- B6P (R-3m), (0001) surface, 7.9 Å film: LDA ionization energy 5.57 eV
- anhydrite (calcium sulfate) (Cmcm, #63), (100)-oriented surface, 10.5 Å thick film: LDA ionization energy 7.71 eV
- bismuth oxybromide (BiOBr), 2D sheet: r²SCAN ionization energy 7.60 eV
- boron nitride (BN) (F-43m, #216), (110)-oriented surface, 6.4 Å thick film: PBE0@PBE ionization energy 7.88 eV
- gallium nitride (GaN), (110) thin film, ~8 Å thick, outermost Ga replaced by Al: HSE06@PBE ionization energy 6.25 eV
- NaCuSe (P4/nmm), (100) surface, 4.0 Å film: PBE+D4 ionization energy 2.74 eV
- MgHg2Te3 (100) surface (I-4m2, #119), 6.9 Å thick film: WC ionization energy 5.07 eV
- Au2O3 (Fdd2), (010) surface, 6.4 Å film: r²SCAN ionization energy 6.70 eV
- Ge3Si (11-20) surface (P3m1, #156), 11.9-Å-thick slab passivated with hydrogen: PW91 ionization energy 4.46 eV
- Ge2N2O (010) surface (Cmc21, #36), 5.8 Å thick film: PBE ionization energy 6.41 eV
- ordoñezite (zinc antimonate), (100)-oriented surface, 9.4 Å thick film: PBEsol ionization energy 8.07 eV
- rock-salt lithium bromide (001) surface, 16.2 Å thick film: SCAN ionization energy 6.91 eV
- copper germanium telluride (Cu2GeTe3) (Imm2, #44), (100)-oriented surface, 4.3 Å thick film: PBEsol ionization energy 4.58 eV
- CdZn4S4Se (11-20) surface (R3m, #160), 7.9 Å thick film: PBE ionization energy 5.93 eV
- Na4TlCl4Br (11-20) surface (R-3m, #166), 4.1 Å thick film: PBEsol ionization energy 6.32 eV
- CdZnSeTe (11-20) surface (P3m1, #156), 8.7 Å thick film: PBE+D3(BJ) ionization energy 5.55 eV